First-principles data

compound; symmetry; method; formation energy [eV per atom]
Zn3CdIn2P2N8; P1; r2SCAN; -0.38
Zr2WN (zirconium tungsten nitride); P63/mmc; HSE06; -0.62